Computed values

Crystal  System  Functional  Remark  Result
gas-phase reaction Ru(cyclo[CHCHCHCHN])(EtCp) + Si(OH)(OSiH3)3 → Ru(EtCp)(OH) + Si(OSiH3)3(cyclo[NCHCHCHCH])  second reactant: a molecular model of a lone silanol; surface modeled: silica  ωB97X-D3(BJ)  -  reacting Ru-N bond length in reactant 1 2.18 Å; Mayer's bond order for the reacting ruthenium-nitrogen bond in the first-listed reactant 0.42; q_Hirshfeld(Ru) in the first reactant 0.31 e; internuclear distance of the reacting Si–O bond in the second reactant 1.63 Å; MBO of the reacting Si–O bond in reactant 2 1.34; Hirshfeld charge of the reacting Si atom in the second reactant 0.61 e
gaseous Ru(NH2)⁻  triplet, anion of: amidoruthenium  ωB97X-D3(BJ)  a ground state's spin is unsure  interatomic distance d(Ru-N) 1.953 Å
product complex of the gas-phase silylation Ru(Me-amd)2(CO)2 + Si2H6 → Ru(Me-amd)(SiH3)(CO)2 + SiH3N(C(CH3)(NCH3))(CH3)  singlet; Me-amd: N,N'-dimethylacetamidinate  ωB97X-D3(BJ)  -  distance between the Ru and N atoms whose bond is broken in the reaction 2.44 Å; Ru–N Mayer BO (bond cleaved in the reaction) 0.19; internuclear distance R(Si-Si) of the bond that undergoes scission 5.59 Å; MBO of the breaking Si–Si bond 0.00; distance between the Ru and Si atoms that become bonded in the reaction 2.33 Å; Mayer bond order for the ruthenium–silicon bond established in the course of the reaction 0.99
gas-phase reaction Ru(cyclo[CHCHCHCHN])(EtCp) + Si(NH2)4 → Ru(NHSi(NH2)3)(EtCp) + cyclo[CHCHCHCHNH]  second reactant: a molecular model of an amino group; surface modeled: silicon nitride  ωB97X-D3(BJ)  the new group bends back onto the metal, which a surface may not allow  distance between the newly bonded Ru and N atoms in the first product 1.97 Å; Ru–N Mayer bond order in the first product (new bond) 0.65; Hirshfeld atomic charge of ruthenium in product 1 0.30 e
reactant complex of the gas-phase reaction Ru(cyclo[CHCHCHCHN])(EtCp) + C6H5OH → Ru(OC6H5)(EtCp) + cyclo[CHCHCHCHNH]  singlet; second reactant: a molecular model of a phenolic hydroxyl; surface modeled: an oxidised carbon mask, or a resist  ωB97X-D3(BJ)  -  distance between the Ru and N atoms whose bond is broken in the reaction 2.18 Å; Ru–N Mayer BO (bond cleaved in the reaction) 0.36; distance between the H and O atoms whose bond is broken in the reaction 0.99 Å; H–O Mayer BO (bond cleaved in the reaction) 0.95; distance between the Ru and O atoms that become bonded in the reaction 4.28 Å; Mayer bond order for the ruthenium–oxygen bond established in the course of the reaction 0.00
transition state of the gas-phase ligand exchange Ru(Me-amd)2(CO)2 + AlH3 → RuH(Me-amd)(CO)2 + AlH2(Me-amd)  singlet path, step 1 of 2; Me-amd: N,N'-dimethylacetamidinate  ωB97X-D3(BJ)  -  distance between the Ru and N atoms whose bond is broken in the reaction 2.08 Å; Ru–N Mayer BO (bond cleaved in the reaction) 0.67; distance between the Al and H atoms whose bond is broken in the reaction 1.63 Å; Al–H Mayer BO (bond cleaved in the reaction) 0.80; distance between the Ru and H atoms that become bonded in the reaction 2.61 Å; Mayer bond order for the ruthenium–hydrogen bond established in the course of the reaction 0.11
transition state of the gas-phase reaction Ru(cyclo[CHCHCHCHN])(EtCp) + Si(OH)4 → Ru(OSi(OH)3)(EtCp) + cyclo[CHCHCHCHNH]  singlet path; second reactant: a molecular model of a silanol, in a model with no Si-H; surface modeled: silica  ωB97X-D3(BJ)  -  breaking ruthenium–nitrogen bond distance 2.86 Å; MBO of the breaking Ru–N bond 0.05; breaking hydrogen–oxygen bond distance 1.25 Å; MBO of the breaking H–O bond 0.39; bond-forming Ru···O distance 2.22 Å; Mayer bond index for the forming Ru-O bond 0.31
gaseous Ru(Me-amd)2  name: bis(N,N'-dimethylacetamidinato)ruthenium  ωB97X-D3(BJ)  -  central atom–ligand distance d(Ru–N) 2.062 Å; min ∠N-Ru-N 64 deg; maximum N–Ru–N valence angle 180 deg
gaseous Ru(N2)⁺  quartet, cation of: (dinitrogen)ruthenium  ωB97X-D3(BJ)  -  central atom–ligand distance d(Ru–N) 2.115 Å
gas-phase reaction Ru(EtCp)(dmpd) + Si(NH2)4 → Ru(NHSi(NH2)3)(dmpd) + EtCpH  second reactant: a molecular model of an amino group; surface modeled: silicon nitride; EtCpH: 1-ethylcyclopentadiene, dmpd: 2,4-dimethylpentadienyl  ωB97X-D3(BJ)  the new group bends back onto the metal, which a surface may not allow  distance between the newly bonded Ru and N atoms in the first product 1.96 Å; Ru–N Mayer bond order in the first product (new bond) 0.68; Hirshfeld atomic charge of ruthenium in product 1 0.36 e